Computed values

| Crystal | Space group | Theory | Remark | Largest atomic moment [μB] | Magnetisation [T] | Size of the spin polarisation at Fermi level [%] | Lead of parallel spins over the best other order [meV per magnetic atom] |
|---|---|---|---|---|---|---|---|
| LiMgMnIn12Ga2As16 | C2 | r2SCAN+rVV10 | - | 3.97 | 0.05 | 91 | 51 |
| Pr3Sm2Ge3 | P63/mcm | r²SCAN | 4f moments left out; the magnetic order is undecided | 0.09 | 0.04 | 1 | 1 |